Calculated properties

Within HSE06, bismuth copper titanium sulfide (Bi₂CuTiS₅) (space group No. 36) is found to have a calculated band gap of 0.00 eV.
scandium vanadium cobalt antimonide (ScVCo₂Sb₂) (space group No. 31) was studied in HSE06, where its calculated least direct gap equals 1.24 eV, its calculated band gap with spin-orbit coupling equals 1.14 eV and its calculated least direct gap with spin-orbit coupling equals 1.24 eV.
ordered Ba₂SeBr₀.₅Cl₀.₅ (space group No. 10) was studied in r2SCAN+rVV10, where its mean Bader basin volume (Ba) equals 30.0 Å³, its mean Bader basin volume (Se) equals 41.4 Å³, its mean Bader basin volume (Br) equals 38.9 Å³ and its mean Bader basin volume (Cl) equals 34.1 Å³.
Within r2SCAN, La3Ga4AmO12 (space group Pm) is found to have an effective density of valence states at 300 K of 8.4e+20 per cm³, a distance to the next valence band of its spin of 0.03 eV and a distance to the valence top of the other spin of 1.67 eV.
Within r2SCAN, La3Pd4Cu2 (space group C2/m) is found to have a volume of 21.9 Å³ per atom.
Within r2SCAN, cerium iridium copper silicide (Ce₃Ir₂Cu₂Si₄) (space group No. 71) is found to have a states at the Fermi level per eV per atom of its element (Ce 5d) of 0.71, a states at the Fermi level per eV per atom of its element (Ce 4f) of 1.38, a states at the Fermi level per eV per atom of its element (Ir 5d) of 0.19, a states at the Fermi level per eV per atom of its element (Cu 3d) of 0.10 and a states at the Fermi level per eV per atom of its element (Si 3p) of 0.20.
Within r2SCAN, intermetallic Ca₄IrGa₃ (space group No. 25) is found to have a states at Fermi level with spin-orbit coupling of 0.55 per eV per atom.
Within r2SCAN+U, thallium cadmium manganese fluoride (Tl₃CdMn₂F₉) (space group No. 164) is found to have a hole mass (in the ab plane) of 15 m_e.